Calculated properties

crystal & space group & case & theory & remark & result \\
\hline
Ni$_8$B$_3$C & No. 89 & - & PET-OMat-S (machine-learned potential) & - & volume 8.7 Å³ per atom \\
Rb$_3$KH$_4$ & No. 221 & oxygen replacing hydrogen (O$_{H}$) (next to 2 K and 4 Rb), 1 in 16 & HSE06 hybrid DFT & - & calculated widest gap near the Fermi level 2.871 eV; calculated gap between filled and empty levels 0.864 eV; net spin moment of the cell 1 μB; largest spin moment on one atom 0.732 μB \\
Mg$_3$ZnC$_4$N$_8$ & No. 5 & - & DFT (PBEsol) & - & hole mass (harmonic mean over directions) 2.084 m_e; energy of mixing from ZnCN2 and MgCN2 in the I-42d structure 1.133 meV/atom \\
Rb$_3$AuI$_2$ & No. 139 & neutral interstitial hydrogen atom (H$_{i}$), 30-atom cell & r2SCAN meta-GGA & - & net spin moment of the cell 1 μB; largest spin moment on one atom 0.144 μB \\
(010)-oriented TaRhP surface & No. 62 & 7.5 Å film & r2SCAN+SOC & doubtful: it includes the strain energy of another functional's geometry & surface energy 2.22 J/m² \\
(110)-oriented Sc$_3$GaO surface & No. 63 & 9.5 Å film & HSE06 hybrid DFT & - & calculated band gap 0.00 eV \\
BaPtAl$_6$ & No. 123 & - & r2SCAN meta-GGA & - & lattice constant a 4.402 Å; lattice constant c 8.516 Å \\
BaCoTaO$_5$ & No. 15 & - & HLE16 & - & largest spin moment on one atom 2.743 μB \\
Ni$_2$SeS$_3$ & No. 164 & nanosheet, 1 layer & SevenNet-0 (machine-learned potential) & doubtful: it includes the strain energy of another functional's geometry & formation energy -0.21 eV per atom \\
Mn$_4$VFeAl$_2$ & No. 123 & - & vdW-DF-cx & doubtful: it includes the strain energy of another functional's geometry & energy of mixing from Mn2FeAl and Mn2VAl in the Fm-3m structure -19.54 meV/atom \\
Ba5Pd2Sn & Fmmm & In substituting for Pd, 1 in 8 & r2SCAN meta-GGA & - & lattice constant a 12.40 Å; lattice constant b 12.46 Å; lattice constant c 16.05 Å; mean distance from the doped site to its nearest neighbour 2.837 Å; change in volume per atom 1.905 % \\
ScIn$_4$GaN$_6$ & No. 143 & neutral vacancy on the indium sublattice (V$_{In}$) (site 1 of 2), 36-atom cell, from the pure elements & HSE06 hybrid DFT & - & formation energy 6.46 eV \\